DFT results

1. hexagonal La2O3 (P-3m1), vanadium (V, which isn't a vacancy) on La's site, charge 0, spin 1, about C3v symmetry, nucleus: La with 7 O at 2.36 to 2.75 Å, 3.93 Å from the atom with the most spin, mean of 6 alike: DD-PBE0 on HSE06 geometries (remark: hardly checked against measurements for such a metal; the isotropic part lacks core polarization) ¹³⁹La isotropic hyperfine coupling constant -1.81 MHz, axial component T of the ¹³⁹La A-tensor (A∥ = a_iso + 2T) -0.22 MHz